Computed values

| crystal | symmetry | case | theory | remark | result |
|---|---|---|---|---|---|
| AuMg$_{2}$Ba | Cmcm | - | vdW-DF-C09 | doubtful | density of states within about 0.2 eV of the Fermi energy 0.509 states/eV per atom |
| W$_{2}$N | P6$_{3}$/mmc | (0001) biaxial strain, ε = +0.8% | BLYP | - | density of states within about 0.2 eV of the Fermi energy 0.733 states/eV per atom; energy relative to the unstrained structure 3.068 meV per atom; half-trace of the in-plane stress tensor (compression negative) 4.723 GPa |
| W$_{2}$TaN$_{3}$ | R32 | - | LDA (VWN) | - | density of states within about 0.2 eV of the Fermi energy 0.464 states/eV per atom |
| Ni$_{3}$La$_{2}$Ge | P$\bar{6}$m2 | (0001) biaxial strain, ε = +1% | HISS+SOC | - | density of states within about 0.2 eV of the Fermi energy 0.400 states/eV per atom; energy relative to the unstrained structure 2.790 meV per atom; half-trace of the in-plane stress tensor (compression negative) 1.876 GPa |
| SnVZr | P4/nmm | - | HISS | - | density of states within about 0.2 eV of the Fermi energy 0.362 states/eV per atom |
| ordered Hf$_{0.5}$Ti$_{0.5}$B$_{2}$ | Pmmm | - | r²SCAN | - | density of states within about 0.2 eV of the Fermi energy 0.115 states/eV per atom; Drude ħω_p (rms average over x, y and z) 4.021 eV; orientation-averaged ρλ product 23.07 10⁻¹⁶ Ω m² |
| LiAuCaGe$_{2}$ | I$\bar{4}$m2 | - | HISS+SOC | - | density of states within about 0.2 eV of the Fermi energy 0.253 states/eV per atom |
| InNi$_{3}$Zn$_{2}$ | R$\bar{3}$m | - | r²SCAN | - | density of states within about 0.2 eV of the Fermi energy 0.850 states/eV per atom; Drude ħω_p (rms average over x, y and z) 4.150 eV; bare in-plane plasma frequency ω$_{p}$,ab 3.625 eV; bare c-axis plasma frequency ω$_{p}$,c 5.039 eV; orientation-averaged ρλ product 10.90 10⁻¹⁶ Ω m²; basal-plane ρλ 14.07 10⁻¹⁶ Ω m² |
| BaPdGa | P4/nmm | - | GGA-PBEsol | - | density of states within about 0.2 eV of the Fermi energy 0.706 states/eV per atom; Drude ħω_p (rms average over x, y and z) 3.499 eV; bare in-plane plasma frequency ω$_{p}$,ab 3.840 eV; bare c-axis plasma frequency ω$_{p}$,c 2.688 eV; orientation-averaged ρλ product 19.08 10⁻¹⁶ Ω m²; basal-plane ρλ 16.96 10⁻¹⁶ Ω m² |
| Cu$_{3}$BaO$_{4}$ | Cmmm | - | PBEsol+SOC | - | density of states within about 0.2 eV of the Fermi energy 0.323 states/eV per atom; largest local magnetic moment (spin contribution) 0.215 μB; largest single-atom μ$_{orb}$ (magnitude) 0.011 μB |
| PtAgRuTi | Pmmm | - | AM05 | - | density of states within about 0.2 eV of the Fermi energy 0.875 states/eV per atom; average band velocity magnitude at E$_{F}$ 2.837 10⁵ m/s |
| GaRu$_{3}$NbTi | Amm2 | +1.5% strain applied along the [001] axis | vdW-DF2 | - | density of states within about 0.2 eV of the Fermi energy 0.238 states/eV per atom; energy relative to the unstrained structure 1.946 meV per atom; axial stress under uniaxial loading (tensile positive) 2.922 GPa |
| Mo$_{3}$Nb$_{5}$ | P4/mmm | P = 4.5 GPa | HSE | - | density of states within about 0.2 eV of the Fermi energy 0.682 states/eV per atom |
| KNi2Se2 | I4/mmm | - | mBEEF | - | density of states within about 0.2 eV of the Fermi energy 1.138 states/eV per atom |
| InCuSc$_{2}$ | P4/mmm | same cell size and shape as Sc$_{2}$AuIn | BLYP | - | density of states within about 0.2 eV of the Fermi energy 0.960 states/eV per atom; average band velocity magnitude at E$_{F}$ 2.766 10⁵ m/s |
| Sr2PtP | Amm2 | - | LDA (VWN) | - | density of states within about 0.2 eV of the Fermi energy 0.623 states/eV per atom; average band velocity magnitude at E$_{F}$ 2.917 10⁵ m/s |